Compound; Space group; Method; Formation energy [eV per atom]
tetragonal LaMgIrGe2; I-4m2, tetragonal; DFT (r2SCAN); -0.73